First-principles data

r2SCAN run on GaPtU [P6̄2m, #189] finished: maximum phonon frequency = 193 cm^-1, ⟨ωph⟩ = 112 cm^-1, θD (from mean phonon frequency) = 214 K, max. phononic bandgap width = 11 cm^-1, ZPE = 20.8 meV per atom, mass-specific isochoric heat capacity at 298 K = 0.145 J/g·K